Simulation summary

| Formula | Space group | Case | Method | Remark | Principal ²⁷Al hyperfine value (smallest in size) [MHz] | Principal ²⁷Al hyperfine value (middle in size) [MHz] | Principal ²⁷Al hyperfine value (largest in size) [MHz] |
|---|---|---|---|---|---|---|---|
| wurtzite AlN | P63mc | Li on Al's site next to Zn on Al's site, charge 0, spin 3/2, about Cs symmetry, nucleus: Al with 4 N at 1.86 to 1.89 Å, 3.82 Å from the atom with the most spin, mean of 2 alike | HSE06 hybrid DFT | the isotropic part lacks core polarization | -8.20 | -9.11 | -9.21 |